Simulation summary

Within DD-RSH-CAM, Zn_Ti in cubic SrTiO3 (remark: this charge state isn't settled) is found to have a minimum Zn–O interatomic distance in charge state +2 of 1.93 angstrom and a Zn dopant offset from the lattice site at q = +2 of 0.21 angstrom.